- ordered Mg0.6Zn0.4O [R-3m], at 2 GPa: PBEsol (remark: doubtful) mh* (harmonic average over directions) 1.098 m₀
- ordered Si0.5Sn0.5 [Imm2], -1.2% biaxial strain in the (001) plane: PBE unit-cell parameter a 4.197 angstrom, b-axis length 4.246 angstrom, c 18.45 angstrom, crystallographic density Dx 4.449 g/cc, average nearest-neighbour interatomic distance 2.555 angstrom, d_min(Si–first shell) 2.449 angstrom
- Sb2Se3 [Pnma], +3% uniaxial strain along [010]: PBE+D3(BJ) calculated Eg (direct) 0.715 eV; vs experiment: unstrained Sb2Se3 (orthorhombic, Pnma): smallest direct gap = 1.17 eV (298 K)
- Fe2In2CSe [P4mm], -0.8% biaxial strain in the (001) plane: PBEsol strain perpendicular to the (001) plane 0.841 %
- ZrNbSi2O8 [I-4m2]: SevenNet-l3i5 (machine-learned potential) frequency of the lowest Γ-point optical mode (negative values denote imaginary frequencies) 126.7 1/cm
- 33R-SiC [R3m]: mBJ calculated Eg (direct) 4.112 eV; vs experiment: SiC (3C, F-43m): smallest direct gap = 5.8 eV (X5v-X1c critical point transition, assigned with band calculation, reflectivity)
- In4P2AsSb [R3m]: r2SCAN+SOC Hill-averaged shear modulus GH 28.00 GPa, Hill Young's modulus EH 72.19 GPa, c11 99.23 GPa, c12 38.66 GPa, c13 32.11 GPa, c33 109.7 GPa
- TiZrSr2O6 [Fm-3m]: PBEsol crystallographic density Dx 5.275 g/cc, average nearest-neighbour interatomic distance 2.137 angstrom, unit-cell parameter a 8.024 angstrom, d_min(Ti–any atom) 1.947 angstrom
- ordered W0.8Mo0.2C [Cm], at 20 GPa: r2SCAN longest C–neighbour distance in the first coordination sphere 2.172 angstrom, ΔV/V0 -4.513 %
- Hg3CdMgSe5 [Imm2]: PET-OMat-S (machine-learned potential) Hill-averaged shear modulus GH 15.04 GPa, Hill Young's modulus EH 40.37 GPa, Poisson's ratio (Hill) 0.342, longitudinal acoustic velocity (polycrystalline average) 3.150 km s⁻¹, polycrystalline transverse sound velocity 1.544 km s⁻¹, ΘD (elastic) 166.4 K
- VTiHf2O8 [P2/m]: PBE formation energy per atom -3.06 eV per atom
- ordered AlP0.5As0.5 [R3m]: PBEsol c13 42.20 GPa, c33 153.4 GPa, c44 37.39 GPa
- CuLiFBr [P3m1]: PBEsol formation energy per atom -1.26 eV per atom
- ordered GaP0.6As0.4 [R3m]: PBE crystallographic density Dx 4.472 g/cc, average nearest-neighbour interatomic distance 2.403 angstrom, unit-cell parameter a 3.960 angstrom, c 48.51 angstrom, average of the 4 shortest interatomic distances from the Ga site 2.426 angstrom
- ordered Hf0.5Zr0.5O2 [I-4m2], +1.5% shear strain between [110] and [001]: PBEsol static dielectric constant 14.5; vs experiment: Hf0.5Zr0.5O2 (alloy, mixed orthorhombic/tetragonal): static permittivity = 36 (298 K, 10 nm ALD film, oxygen-rich (10 s ozone dose), 1 kHz, zero bias, small-signal capacitance)
- Zn3CdS2Te2 [P-4m2], +0.8% biaxial strain in the (001) plane: Stillinger-Weber (force field) cell volume per atom 25.2 Å3/atom
- AlRuLa2O6 [P4/mmm]: r2SCAN N(E) within ~0.2 eV of EF 0.254 states/eV per atom
- ordered Ga1.5Al0.5O3 [R3], +1% biaxial strain in the (0001) plane: PBE strain perpendicular to the (0001) plane -0.648 %
- Zn3HgCd2Se6 [P3m1]: MACE-MPA-0+D3(BJ) (machine-learned potential) incompressibility 54 GPa
- TaW2MoSe8 [Pmm2]: GFN1-xTB (tight binding) frequency of the lowest Γ-point optical mode (negative values denote imaginary frequencies) 18.77 1/cm
- Ag2CdPb [F-43m]: r2SCAN N(E) within ~0.2 eV of EF 0.336 states/eV per atom, mean Fermi speed 10.92 10⁵ m/s
- Sr2MoCrO6 [P4/mmm]: PET-OMat-S (machine-learned potential) (remark: not the ground state) c44 76.19 GPa, Poisson's ratio (Hill) 0.258, longitudinal acoustic velocity (polycrystalline average) 7.001 km s⁻¹, polycrystalline transverse sound velocity 4.001 km s⁻¹, ΘD (elastic) 567.6 K
- Al8Ni4La [I4/mmm]: PBE formation energy per atom -0.56 eV per atom
- ordered Mg0.5Zn0.5O [P3m1], at 7.5 GPa: PBE unit-cell parameter a 3.223 angstrom, c 10.33 angstrom, crystallographic density Dx 4.351 g/cc, average nearest-neighbour interatomic distance 1.959 angstrom, d_min(O–first shell) 1.947 angstrom, longest O–neighbour distance in the first coordination sphere 1.977 angstrom
- Ta2O5 [C2/m], -0.5% biaxial strain in the (001) plane: optB88-vdW E(ε) − E(0) 0.882 meV atom⁻¹, mean in-plane normal stress in the tension-positive convention -2.128 GPa
- NbSSe, free-standing 2D crystal: PBEsol (remark: doubtful) work function φ 5.86 eV
- Cd4NiSm [Cmcm]: PBE formation energy per atom -0.21 eV per atom
- In [I4/mmm]: PBEsol N(E) within ~0.2 eV of EF 0.470 states/eV per atom, mean Fermi speed 14.83 10⁵ m/s, c11 41.56 GPa, c12 47.24 GPa, c13 42.07 GPa, c33 44.24 GPa; vs experiment: C11 = 45.1 GPa (bct, single crystal, 300 K), C12 = 39.5 GPa (single crystal, 293 K), C13 = 40.5 GPa (single crystal, 293 K), C33 = 45.15 GPa (bct, single crystal, 300 K)
- Sn3SSe2 [P-3m1], at 3 GPa: PBEsol (remark: without LO-TO splitting) top zone-centre optical mode 212 1/cm
- SrGeSb [R3]: PBEsol crystallographic density Dx 5.183 g/cc, average nearest-neighbour interatomic distance 2.838 angstrom, unit-cell parameter a 10.42 angstrom, c 11.54 angstrom, average of the 3 shortest interatomic distances from the Ge site 2.635 angstrom
- ZrCoAs [P-42m]: LDA (remark: doubtful: it includes the strain energy of another functional's geometry) formation energy per atom -0.49 eV per atom
- AlGa2N3 [P3m1], P3m1 order with 17% unlike pairs: LDA E_rel (reference: P3m1 ordering, 33% unlike pairs) -1.029 meV atom⁻¹